| crystal | system | theory | remark | log10 of the net rate per site in s⁻¹, ignoring competing reactions (150 °C) | log10 of the net rate per site in s⁻¹, ignoring competing reactions (250 °C) | log10 of the net rate per site in s⁻¹, ignoring competing reactions (350 °C) |
|---|---|---|---|---|---|---|
| bare W(110) | reaction Hf(NMe2)4 → C8H23HfN4* + H* (by C-H scission; Hf(NMe2)4 = tetrakis(dimethylamido)hafnium) at a full inhibitor layer of 1,3-dimethylimidazol-2-ylidene (bound by IMe → C5H7N2* + ½ H2; 3.4 per nm²), less one molecule per cell,, 1.48 nm² cell, gas at 10 Pa | transition-state theory on optB88-vdW//r2SCAN+rVV10 | not checked against measurements; assumes that the H is carried off; with estimated vibrations | -0.8 | -2.0 | -2.7 |